At the r2SCAN level, CdLu2Se4 (Pnma, orthorhombic) shows an electronic dielectric permittivity εel (r2SCAN meta-GGA) of 6.53.
At the r2SCAN level, OsRu3Si2Zr2 (R3m, rhombohedral) shows an electronic dielectric permittivity εel (r2SCAN meta-GGA) of 25.79.
According to r2SCAN, Cd3MgTe4 (P-43m, cubic) has an electronic dielectric permittivity εel (r2SCAN meta-GGA) of 6.69.
According to r2SCAN, AlAs2Ca2LiSe (P2/m, monoclinic) has an electronic dielectric permittivity εel (r2SCAN meta-GGA) of 6.99.
At the r2SCAN level, LiYMgB2N4 (P2/m) shows an electronic dielectric permittivity εel (r2SCAN meta-GGA) of 3.83.
At the r2SCAN level, MgZnO2 (P4/mmm) shows an electronic dielectric permittivity εel (r2SCAN meta-GGA) of 3.88.
According to r2SCAN, AsCa4Li4Sb3 (Pmn21, orthorhombic) has an electronic dielectric permittivity εel (r2SCAN meta-GGA) of 8.79.
At the r2SCAN level, Ge2Ir2RuTi2 (R3m, rhombohedral) shows an electronic dielectric permittivity εel (r2SCAN meta-GGA) of 23.73.